rhombohedral BiAlO3 by DFT (r2SCAN) -> volume 11.1 Å³ per atom
Sn2TiS6, ultrathin sheet by DFT (PBEsol) -> computed band gap 0.39 eV
RuNiCu (space group Fmm2, No. 42) by DFT (PBE) -> lattice constant a 2.728 Å, lattice constant b 4.297 Å, lattice constant c 12.88 Å, density 9.825 g/cm³, mean distance to the nearest neighbour 2.488 Å
FeZn13 (space group C2/m), +1.5% biaxial strain in the (001) plane by DFT (PBEsol) (remark: doubtful) -> energy relative to the unstrained cell 3.046 meV/atom
ordered W0.25Mo0.75Te2 (space group Pmm2, No. 25) by DFT (LDA) (remark: doubtful) -> mean electron effective mass 0.48 electron masses
PdHg2Zn (space group Pmm2, No. 25), under biaxial strain of +3% in the (001) plane, other dimensions fixed by DFT (PBEsol) (remark: doubtful) -> energy relative to the unstrained cell 19.20 meV/atom
WSeTe (space group Cm, No. 8), under biaxial strain of -1.6% in the (001) plane by rVV10 -> mean electron effective mass 0.51 electron masses
SrSnTi2O6 (space group Amm2, No. 38) by SCAN (remark: doubtful) -> hole mass (harmonic mean over directions) 1.635 m_e